Computed values

monoclinic SrWO4 (strontium tungstate) [P2/c]; rev-vdW-DF2 (remark: doubtful: it includes the strain energy of another functional's geometry); total energy with respect to the I41/a structure 56.66 meV atom⁻¹